Computed values

DFT-PBEsol run on CoPt3GeSi3 (Pm), -2.4% biaxial strain in the (010) plane finished: mean density of states in a window of roughly ±0.2 eV centred on E_F = 0.257 states/eV per atom, elastic strain energy = 13.12 meV/atom, average in-plane stress (σ_xx + σ_yy)/2 (tensile > 0) = -6.156 GPa
DFT-PBEsol run on IrPb2 (Fm-3m) finished: mean density of states in a window of roughly ±0.2 eV centred on E_F = 0.402 states/eV per atom, mean Fermi velocity ⟨v_F⟩ = 7.622 10⁵ m/s
DFT-PBEsol run on Ir3NiCu2 (P4mm, tetragonal) finished: mean density of states in a window of roughly ±0.2 eV centred on E_F = 0.973 states/eV per atom
DFT-r2SCAN run on YAgCuSn (F-43m, cubic), lattice fixed to that of YAgCuPb finished: mean density of states in a window of roughly ±0.2 eV centred on E_F = 0.329 states/eV per atom
DFT-r2SCAN run on Lu2SbO2 (I4/mmm, tetragonal) finished: mean density of states in a window of roughly ±0.2 eV centred on E_F = 0.118 states/eV per atom
DFT-PBEsol run on LaPdAs (P-6m2, hexagonal) finished: mean density of states in a window of roughly ±0.2 eV centred on E_F = 0.317 states/eV per atom, mean Fermi velocity ⟨v_F⟩ = 3.446 10⁵ m/s, polycrystalline shear modulus in the Voigt-Reuss-Hill approximation = 43.24 GPa, VRH-averaged elastic modulus E = 113.8 GPa, single-crystal elastic constant C11 = 194.5 GPa, single-crystal elastic constant C12 = 109.5 GPa
DFT-PBEsol run on PdAuSn (F-43m, cubic), lattice fixed to that of AgAuSn finished: mean density of states in a window of roughly ±0.2 eV centred on E_F = 0.507 states/eV per atom, mean Fermi velocity ⟨v_F⟩ = 8.631 10⁵ m/s
DFT-r2SCAN run on Hf6VSb2 (P-62m, hexagonal), [1-100], [0001] shear strain component = +5.4% finished: mean density of states in a window of roughly ±0.2 eV centred on E_F = 0.744 states/eV per atom, elastic strain energy = 16.09 meV/atom, shear stress = 4.514 GPa
DFT (LDA) run on V4RhPt (F-43m, cubic), (001) in-plane biaxial strain of +1.2% finished: mean density of states in a window of roughly ±0.2 eV centred on E_F = 0.954 states/eV per atom
DFT-PBEsol run on V2Ru3Ir3 (R-3m), +3.6% shear strain between [0001] and [11-20] finished: mean density of states in a window of roughly ±0.2 eV centred on E_F = 0.769 states/eV per atom, elastic strain energy = 9.010 meV/atom, shear stress = 5.937 GPa
DFT (LDA) run on HfTiNi2Si2 (Amm2, orthorhombic), (001) in-plane biaxial strain of +1.5% finished: mean density of states in a window of roughly ±0.2 eV centred on E_F = 0.620 states/eV per atom
WC run on NaCuPS4 (I-4, tetragonal), lattice fixed to that of AgCuPS4 (remark: doubtful: a control may not isolate what it is meant to, or may not be quite as described) finished: mean density of states in a window of roughly ±0.2 eV centred on E_F = 0.934 states/eV per atom